Calculated properties

Na2InGaS4 (space group I-4) by PBEsol -> c33 26.99 GPa, c44 18.59 GPa, max. Γ phonon freq. (computed cell) 351.6 1/cm, Poisson's ratio ν_H in the Hill approximation 0.355, longitudinal acoustic velocity (polycrystalline average) 3.871 km/s, transverse wave speed c_T in a polycrystalline solid 1.835 km/s
Cd7Se6Te (space group I-4m2), arsenic substituting for selenium (site 2 of 3), site fraction 1/12 by TASK (remark: doubtful) -> cell spin magnetic moment 0.418 Bohr magnetons, largest on-site spin moment 0.139 Bohr magnetons
FeCd4OSe4 (space group I-4) by TPSS -> largest on-site spin moment 3.302 Bohr magnetons
InSc4C2S (space group P-6m2) by r2SCAN -> atomic volume 17.0 A^3/atom